Within hybrid DFT (HSE06), monoclinic BaSb3 (barium antimonide) (No. 14) (-2.4% (001) biaxial strain) is found to have a lattice constant a of 6.943 Å, a lattice constant b of 8.047 Å, a lattice constant c of 10.59 Å, a density of 5.828 g/cm³, a mean distance to the nearest neighbour of 2.991 Å and a shortest distance from Ba to its first shell of neighbours of 3.517 Å.

rhombohedral InGaPSb (No. 160) (-1.5% uniaxial deformation along [11-20]) was studied in DFT (r2SCAN), where its lattice constant a equals 4.240 Å, its lattice constant c equals 42.33 Å, its density equals 5.151 g/cm³, its mean distance to the nearest neighbour equals 2.551 Å, its shortest distance from Sb to its first shell of neighbours equals 2.652 Å and its longest distance from Sb to its first shell of neighbours equals 2.784 Å.